Computed values

| Crystal | System | Method | Remark | Thermochemical threshold energy at 0 K [eV] |
|---|---|---|---|---|
| the gas-phase dissociative electron attachment e⁻ + SiBr(NMe2)3 → Si(NMe2)3⁻ + Br | - | PBE0-D3(BJ)//ωB97X-D3(BJ) | not checked against measurements | 3.41 |
| the gas-phase dissociative ionization e⁻ + PPhCl2 → PPhCl + Cl⁺ + 2 e⁻ | - | r²SCAN-D4//ωB97X-D3(BJ) | not checked against measurements | 16.22 |
| reaction CF3CHFCF3(g) + e⁻ → CF3CHF⁻(g) + CF3(g) | parent molecule: 1,1,1,2,3,3,3-heptafluoropropane | r²SCAN-D4//ωB97X-D3(BJ) | not checked against measurements | 2.31 |
| the gas-phase dissociative electron attachment e⁻ + Sb(vinyl)Cl2 → Sb(vinyl)Cl + Cl⁻ | - | ωB97M-V//ωB97X-D3(BJ) | not checked against measurements | -0.24 |